Simulation summary

Compound & Symmetry & System & Theory & Remark & Highest-frequency Γ mode without LO–TO splitting [cm^-1] & experiment \\
\hline
BaHfS3 & R-3c & - & MACE-MPA-0 (machine-learned potential) & without LO-TO splitting & 412 & - \\
M'-yttrium tantalate & P2/c & biaxial ε$_∥$ = -1%, (100) plane & r2SCAN & without LO-TO splitting & 818 & unstrained YTaO4 (M' (modified monoclinic), P2/c): highest zone-centre phonon 818 cm⁻¹ (powder, Raman-active modes only, Raman spectroscopy) \\